[DFT-r2SCAN] orthorhombic LiCa2Ag2 [Immm]: resistivity at 300 K of a square wire 8 nm wide in r2SCAN = 19.6 μΩ cm
[DFT-r2SCAN] tetragonal Zr2Ag [I4/mmm]: resistivity at 300 K of a square wire 8 nm wide in r2SCAN = 41.7 μΩ cm
[DFT-r2SCAN] Ni2B [Fm-3m]: resistivity at 300 K of a square wire 8 nm wide in r2SCAN = 20.4 μΩ cm
[DFT-r2SCAN] hexagonal Th3Al2Si3H [P-62m]: resistivity at 300 K of a square wire 8 nm wide in r2SCAN = 50.7 μΩ cm
[DFT-r2SCAN] rhombohedral Zr2AsPo2 [R-3m]: resistivity at 300 K of a square wire 8 nm wide in r2SCAN = 55.8 μΩ cm
[DFT-r2SCAN] ScPd3Ag [Cmmm]: resistivity at 300 K of a square wire 8 nm wide in r2SCAN = 19.7 μΩ cm
[DFT-r2SCAN] cubic ScHfOsIr [F-43m]: resistivity at 300 K of a square wire 8 nm wide in r2SCAN = 69.4 μΩ cm
[DFT-r2SCAN] cubic ScHfOs2 [Fm-3m]: resistivity at 300 K of a square wire 8 nm wide in r2SCAN = 15.0 μΩ cm
[DFT-r2SCAN] tetragonal Y2CdH2 [I4/mmm]: resistivity at 300 K of a square wire 8 nm wide in r2SCAN = 31.2 μΩ cm
[DFT-r2SCAN] L21 ScCu2Ga: resistivity at 300 K of a square wire 8 nm wide in r2SCAN = 28.5 μΩ cm
[DFT-r2SCAN] hexagonal MoBeB [P-6m2]: resistivity at 300 K of a square wire 8 nm wide in r2SCAN = 14.8 μΩ cm
[DFT-r2SCAN] Os2TiAl [Fm-3m]: resistivity at 300 K of a square wire 8 nm wide in r2SCAN = 27.9 μΩ cm
[DFT-r2SCAN] orthorhombic Li2Pt2H3 [Cmmm]: resistivity at 300 K of a square wire 8 nm wide in r2SCAN = 6.1 μΩ cm
[DFT-r2SCAN] cubic NiZnAs [F-43m]: resistivity at 300 K of a square wire 8 nm wide in r2SCAN = 27.8 μΩ cm
[DFT-r2SCAN] cubic WTc2Sn [Fm-3m]: resistivity at 300 K of a square wire 8 nm wide in r2SCAN = 52.5 μΩ cm
[DFT-r2SCAN] tetragonal Li3PbSn2 [P4/mmm]: resistivity at 300 K of a square wire 8 nm wide in r2SCAN = 13.9 μΩ cm
[DFT-r2SCAN] hexagonal YPt2B [P6_222]: resistivity at 300 K of a square wire 8 nm wide in r2SCAN = 68.1 μΩ cm
[DFT-r2SCAN] NiAs-type PtBi [P6_3/mmc]: resistivity at 300 K of a square wire 8 nm wide in r2SCAN = 22.0 μΩ cm
[DFT-r2SCAN] SrRuPF [P4/nmm]: resistivity at 300 K of a square wire 8 nm wide in r2SCAN = 35.3 μΩ cm
[DFT-r2SCAN] hexagonal W3SiP2 [P-62m]: resistivity at 300 K of a square wire 8 nm wide in r2SCAN = 18.1 μΩ cm
[DFT-r2SCAN] cubic Li2LaIn [Fm-3m]: resistivity at 300 K of a square wire 8 nm wide in r2SCAN = 132.4 μΩ cm
[DFT-r2SCAN] hexagonal Zr4InC2S [P-6m2]: resistivity at 300 K of a square wire 8 nm wide in r2SCAN = 31.1 μΩ cm
[DFT-r2SCAN] tetragonal RbPt4Ge3 [P4/mmm]: resistivity at 300 K of a square wire 8 nm wide in r2SCAN = 40.1 μΩ cm
[DFT-r2SCAN] tetragonal Os2AgAu2Al3 [P4mm]: resistivity at 300 K of a square wire 8 nm wide in r2SCAN = 17.6 μΩ cm